Compound; Space group; System; Method; Result
AgZnCdTlS4; Ama2; -; PET-OMat-S+D3(BJ) (machine-learned potential); "shear modulus (Hill average) 16.41 GPa; Young's modulus (Hill average) 44.98 GPa; highest zone-centre vibration of the computed cell 303.4 cm⁻¹; energy relative to the I-4 order 11.38 meV/atom; Poisson's ratio (Hill average) 0.371; longitudinal speed of sound in a polycrystal 3.839 km/s"
Al5N3PBi; R3m; -; PBEsol; energy of formation -0.7 eV per atom
CsRb2PO4; I-42m; -; PBEsol; energy of formation -2.2 eV per atom
Ga2Al6N4Sb3As; Cm; +4.5% [010] uniaxial strain; r2SCAN; "longest distance from Sb to its first shell of neighbours 2.975 Å; mean transverse strain -0.862 %"
RuPd4PtSi3; Amm2; -; PBEsol; volume 14 Å³ per atom
Sr2CN2H2; P-3m1; -; HSE06; computed band gap 4.1 eV
Gd2Mn2O7; C2/m; -2.4% [100] uniaxial strain; PET-OMat-S (machine-learned potential); "energy relative to the unstrained cell 2.382 meV/atom; uniaxial stress, positive in tension -2.039 GPa"
C7H5BrSe2; P21; -; rVV10; energy of formation 0.1 eV per atom